* Zn2SnSiN4 (Pc): HSE06 hybrid DFT calculated lowest direct bandgap 2.98 eV, calculated fundamental gap including spin–orbit effects 2.89 eV
* Co(C6H6O2N4S)2(NO3)2 (P-1): HSE06 hybrid DFT calculated lowest direct bandgap 4.33 eV
* perovskite YCrO3: HSE06 hybrid DFT calculated lowest direct bandgap 4.51 eV, calculated fundamental gap including spin–orbit effects 4.42 eV
* pyrochlore Y2Hf2O7 (Fd-3m): PBE0 calculated lowest direct bandgap 5.54 eV, density 7.53 g/cc, E_compound − E_competing phases 38 meV atom⁻¹
* CaBr2·2H2O (Pbcn): HSE06 hybrid DFT calculated lowest direct bandgap 5.94 eV, calculated fundamental gap including spin–orbit effects 5.87 eV
* Ca3BN3 (P4/mmm): HSE06 hybrid DFT calculated lowest direct bandgap 1.32 eV
* MnH6C2P2O6 (P-1): HSE06 hybrid DFT calculated lowest direct bandgap 5.88 eV
* RbN3 (P4/mmm): r2SCANh calculated lowest direct bandgap 5.01 eV, calculated fundamental gap including spin–orbit effects 5.01 eV, density 2.71 g/cc, E_compound − E_competing phases 19 meV atom⁻¹; vs experiment: RbN3 (tetragonal F5_2, I4/mcm): density 2.787 g/cm³